Calculated properties

Calculations on dipotassium disulfide (P6̄2m) with GGA-PBEsol (remark: without LO-TO splitting) yield a highest Γ-point phonon frequency of 477 cm^-1. With r2SCAN meta-GGA, we obtain for Cd₃S₂Se (P3̄m1) (biaxial ε∥ = +0.5%, (101̄0) plane) (remark: doubtful: it includes the strain energy of another functional's geometry) a ΔE vs. the undeformed cell of -0.864 meV per atom. Calculations on Al₂TaTi (P2/m) with GGA-PBE yield a near-Fermi-level density of states (DOS, window half-width ≈ 0.2 eV) of 0.899 states/eV per atom and an average Fermi velocity of 2.839 10⁵ m/s. With MACE-MPA-0 (machine-learned potential), we obtain for ZrSc₂BaS₄ (C2/m) an average volume per atom of 22.3 Å³/atom. With GGA-PBEsol, we obtain for a 2D sheet of hafnium diselenide (+0.8% in-plane uniaxial strain perpendicular to the shortest lattice vector) a lowest optical phonon frequency at Γ (imaginary shown as negative) of 97.17 cm^-1. Calculations on a sheet of HfZrSn4S12 (+2% uniaxial strain along a shortest lattice vector) with PBE0@PBE yield an IP of 7.77 eV. With r2SCAN meta-GGA, we obtain for a sheet of SnGeS2Se2 (+2% uniaxial strain along a shortest lattice vector) an IP of 6.33 eV. Calculations on Al₂Ga₃InN₆ (Cm) (biaxial ε∥ = +1.5%, (010) plane) with GGA-PBEsol yield a maximum first-shell Ga–neighbour separation r_max of 2.007 Å and an εzz (z normal to the (010) plane) of -0.934 %. Calculations on ordered Sn₀.₅Ge₀.₅ (Pmma) (under uniaxial strain of +1.6% in the [100] direction) with GGA-PBEsol yield a lattice parameter a of 4.370 Å, a b of 4.319 Å, a lattice parameter c of 6.108 Å, a density ρ of 5.512 g/cm³, a ⟨dNN⟩ of 2.599 Å and a shortest Sn–neighbor distance in the first coordination shell of 2.648 Å. Calculations on ordered Cd₀.₂₅Zn₀.₇₅S₀.₅Se₀.₅ (P3m1) (biaxial ε∥ = -1.2%, (0001) plane) with SevenNet-l3i5 (machine-learned potential) yield a ΔE vs. the undeformed cell of 2.153 meV per atom and an average in-plane normal stress (+ tensile, − compressive) of -1.253 GPa. Calculations on PdPtNi2 (P2/m) with GGA-PBE yield an average volume per atom of 13.5 Å³/atom. Calculations on Ni₇Si₄ (P6̄m2) (biaxial ε∥ = -1.5%, (0001) plane) with SCAN yield a near-Fermi-level density of states (DOS, window half-width ≈ 0.4 eV) of 0.441 states/eV per atom.